{"compound": "monoclinic Ba2CPNBr2", "space_group": "Cm", "method": "r²SCAN", "remark": "doubtful: the cell and its end members may not have kept one structure", "Ba2CN2Br2–Ba2CP2Br2 mixing energy (C2/m endmembers as reference) [meV per atom]": 21.82}